With r²SCAN, we obtain for SrSi6N8 (Imm2) a lattice thermal conductivity along the most conductive direction at 300 K (BTE, r2SCAN) of 17.22 W/m·K.

With r²SCAN, we obtain for C3 N6 Sm2 (C2/m, no. 12) a r2SCAN phonon thermal conductivity in the a direction at 300 K from Boltzmann transport theory of 5.60 W/m·K, a κ_lat,b (300 K, BTE, r2SCAN) of 6.97 W/m·K, a c-axis κ_lat at 300 K from first-principles Boltzmann transport (r²SCAN) of 11.06 W/m·K, a r2SCAN BTE mean free path Λ50 at 50% thermal conductivity accumulation at 300 K of 37.9 nm, an average LTC at 300 K excluding isotope scattering, from r2SCAN Boltzmann transport calculations of 8.09 W/m·K and a Γ_4ph/Γ_total of heat-carrying phonons at 300 K (r2SCAN, BTE) of 13.2 %.

With r2SCAN+rVV10, we obtain for Rb4MgCl6 (R-3c) a modulus of elasticity in shear of 12 GPa and a modulus of elasticity of 30 GPa.

Calculations on Ge1 Si1 Zr3 (100) (Cmmm, no. 65) with r²SCAN yield a specific surface energy of 2.2 J m-2.

With r²SCAN, we obtain for In2 O7 V2 (311̄) (C2/m, no. 12) a specific surface energy of 0.9 J m-2.

With r2SCAN+rVV10, we obtain for Cd1 Mg3 Te4 (P4̄3m, no. 215) a frequency of the lowest-lying optic mode at the zone centre of 44 cm-1, an ω_max(Γ) with LO–TO splitting of 287 cm-1 and a mean polar phonon frequency of 140 cm-1.

With r2SCAN+U, we obtain for wolframite NiWO₄ a phonon mean free path at 50% cumulative lattice thermal conductivity at 300 K (BTE, r2SCAN+U) of 38.0 nm and a four-phonon scattering fraction for heat-carrying modes at 300 K from the Boltzmann transport equation with r2SCAN+U of 4.0 %.

Calculations on orthorhombic PdS₂ (temperature: 300) with Boltzmann equation in the hybrid HSE06+D3 yield an orientationally averaged κph at T = 300 K from the BTE with HSE06 force constants of 33.28 W/m·K, a lowest directional lattice thermal conductivity at 300 K from the Boltzmann transport equation with HSE06 of 5.21 W/m·K, a HSE06 Boltzmann-transport lattice thermal conductivity anisotropy (highest/lowest direction) at 300 K of 9.92, an average phonon broadening relative to mode frequency at 300 K from the BTE with the HSE06 hybrid functional of 0.45 % and a HSE06 BTE fraction of phonon thermal conductivity arising from intermode tunneling at 300 K of 0.19 %.

With r²SCAN, we obtain for clinopyroxene ZnSiO₃ a calculated bandgap of 4.2 eV.

With AMSET without the carriers' screening of phonons (r2SCAN's bands fitted to HSE06's, with spin-orbit coupling), we obtain for Li2 O2 Pt1 (Immm, no. 71) a μp at 600 K from AMSET of 2 cm²/Vs, a maximum p-type power factor at 600 K from AMSET of 5.9 μW/(cm K²), a S (AMSET, p = 10¹⁹ cm⁻³, T = 600 K) of 555 μV/K, a maximum p-type thermoelectric figure of merit at 600 K (assumed κL) of 0.31, an AMSET hole mobility along the second-best axis at 600 K of 2 cm²/Vs and an intrinsic hole–polar-phonon scattering rate at 600 K of 405.3 per ps.

With r²SCAN, we obtain for rhombohedral Al4C3 (R-3m) a B0 of 171 GPa. Measurements on it find a bulk modulus of 233 GPa.

Calculations on AgMgGaTe3 (Cm) with DD-r2SCANH with spin-orbit coupling yield a calculated bandgap of 1.1 eV.

With r²SCAN, we obtain for Gd1 Pt3 (221) (Pm3̄m, no. 221) a specific surface energy of 1.8 J m-2.

Calculations on Ho1 Ru1 Si2 (P2₁/m, no. 11) with isotropic Eliashberg theory in r2SCAN yield a superconducting Tc within the isotropic approximation to Eliashberg theory of 0.7 K.

With GW (G₀W₀@r2SCAN), we obtain for L-Mg₂NF a calculated bandgap of 4.6 eV.

With a fit to the RPA's screening (on r2SCAN's bands), we obtain for CdGaON (Pmn21) an inverse screening length of 1.37 Å⁻¹.

Calculations on Ca2MgWO6 (P21/c) with r2SCAN+rVV10 yield a max. AOFM for longitudinal acoustic waves of 0.40 10⁻¹⁵ s³/kg, a Brillouin figure (n⁷p²/ρv)_max of 39.3 10⁻⁹ m² s/kg, a pressure dependence of the mean index of refraction d⟨n⟩/dP of 1.34 10⁻³ per GPa and a maximum stress-optic coefficient of 3.10 per TPa.

Calculations on Se3 Si1 Tl2 (P1̄, no. 2) with strained cells' levels (r2SCAN, without spin-orbit coupling) yield a conduction-band deformation potential of 0.6 eV.

With GGA-PBEsol, we obtain for LiMg3Pb2 (Pn-3m) a resistivity of a square wire of width 8 nm at 300 K of 64.1 uOhm cm.

With r²SCAN, we obtain for Nb3 Si1 (110) (I4̄, no. 82) a workfunction of 3.7 eV.

Calculations on Ta11W5 (Pm) with r2SCAN+rVV10 yield a ΔHf of 0.0 eV/atom.

With r²SCAN, we obtain for H1 Mn3 O6 (Pnma, no. 62) a crystallographic density Dx of 4.64 g/cm^3, a formation energy ΔEcp relative to the most competing phases of 9 meV atom⁻¹ and a crystal binding energy relative to isolated atoms of 4.79 eV/atom.

With r²SCAN, we obtain for spinel CuCr₂S₄ (anion: S) a hydrolysis energy (forming H₂S) of -0.08 eV per H₂O.

Calculations on Al4 Co2 Mn1 (011̄2) (R3̄m, no. 166) with r²SCAN yield a specific surface energy of 2.0 J m-2.